Mg2CdHgTe4 in Cm, ε_biax = +1.5% in the (001) plane by mBJ => me* 0.19 m0
HfSiC2 in P6_3mc by GGA-PBEsol => me* 0.31 m0
In4SeS3 in P3m1 by PBE+D3(BJ) => me* 0.12 m0
Mg4ZnS2Te3 in R3m by GGA-PBE (remark: doubtful) => me* 0.18 m0
ZnSnO2 in P4mm by PBEsol+D3 (remark: doubtful) => me* 0.32 m0
In3Ga2AlP6 in Cm by SCAN => me* 0.13 m0
SnCSi2O8 in C2, pressurized to 2 GPa by LDA => me* 0.62 m0
Sc2BiAlO6 in R3 by GGA-PBE => me* 0.79 m0
Sn2GeSiO8 in P2/m, +2.25% biaxial strain in the (001) plane by r²SCAN+D3(BJ) => me* 0.22 m0
BaCaMg4Bi4 in P2/m by GGA-PBEsol => me* 0.04 m0
La2PbZrO6 in R-3 by PBE+U => me* 1.85 m0
Sr3ZrSn2O9 in Cmmm, +2% biaxial strain in (010), no Poisson relaxation by SCAN => me* 0.32 m0
cubic CsSnBr3, +2.4% biaxial strain in (111), no Poisson relaxation by GGA-PBEsol => me* 0.10 m0
Bi6S2Se3Te4 in Cm by PBE+D3 (remark: doubtful: the gap is so narrow that the bands may be inverted) => me* 0.09 m0
GeSi2O6 in C222, pressurized to 9 GPa by GGA-PBEsol => me* 0.55 m0
CsAuF2 in R-3m by PW91 => me* 0.54 m0